DFT results

Mg<sub>2</sub>SeBr<sub>2</sub> (P-3m1) by TM => effective mass of electrons 0.42 m_e
In<sub>6</sub>NP<sub>2</sub>As<sub>3</sub> (P3m1) by GFN1-xTB (tight binding) => atomic volume 25.4 Å³/atom